Computed values

Ag2SiP2 (space group No. 122), temperature: 300 / Boltzmann equation in the hybrid HSE06 / direction-averaged lattice thermal conductivity κ_lat at room temperature from the HSE06 phonon BTE: 1.17 W/mK / LTC in the most thermally resistive direction at room temperature from the phonon Boltzmann equation at the HSE06 level: 1.07 W/mK / max/min LTC anisotropy at room temperature (DFT-HSE06 + BTE): 1.13 / mean frequency-normalised phonon linewidth at room temperature from HSE06 Boltzmann transport: 5.76 % / fractional contribution of the wave-like channel to κph at room temperature (BTE, HSE06 force constants): 11.76 %
MnCu (space group P4/mmm), (110) surface / r2SCAN meta-GGA / work function: 4.7 eV